Simulation summary

Q: What does ωB97M-V//ωB97X-D3(BJ) give for the gas-phase dissociation As(SiMe3)Cl2⁻ → AsCl2 + SiMe3⁻ (remark: not checked against measurements)?
A: The E_diss at 0 K is 3.51 eV.